compound, space group, system, method, remark, result
OsBiSe, P21/c, "(010) face, 16.0 Å thick film", HSE06, -, calculated energy gap 0.42 eV
ScGa3Al2P6, C222, -, HSE06, -, ΔHf -0.64 eV/atom
Cs2SiS3, C2/m, "neutral point defect V(Si), 36-atom supercell, referenced to the pure elements", r²SCAN+rVV10, -, defect formation enthalpy ΔHf 4.52 eV
ZrPt6Zn5, Cmmm, "(010) face, 6.0 Å thick film", PBEsol, -, density of states within about 0.2 eV of the Fermi energy 0.585 states/eV per atom
cubic BaSi2, -, "point defect Al(Si), substituted fraction x = 1/32", LDA, doubtful: it includes the strain energy of another functional's geometry, energy of substitution 0.45 eV
TiSiNbGe3, C2, "(100) face, 4.3 Å thick film", r2SCAN, -, density of states within about 0.2 eV of the Fermi energy 0.338 states/eV per atom
SrTi4O8, R-3m, "point defect Y(Sr), substituted fraction x = 1/4", LDA, doubtful: it includes the strain energy of another functional's geometry, energy of substitution -0.21 eV
ZnSiO3, R3m, "(11-20) surface, 6.3 Å film", HSE06, -, ionisation energy 7.44 eV
Hg3STe2, Cmc21, "(100) face, 20.0 Å thick film", HSE06, -, conduction band minimum below the vacuum level 4.67 eV
Sr2Pd4P3, I-4m2, -, r2SCAN, -, density of states within about 0.4 eV of the Fermi energy 0.409 states/eV per atom
RhCo2Pt, I-4m2, "(100) face, 7.4 Å thick film", r2SCAN, -, magnetic moment per atom 1.41 μB per atom
Ru2Co5Cu5, P3m1, -, r2SCAN, -, density of states within about 0.4 eV of the Fermi energy 0.689 states/eV per atom; spin polarization ratio near the Fermi energy -20.10 %; maximum atom-resolved spin moment 1.924 μ_B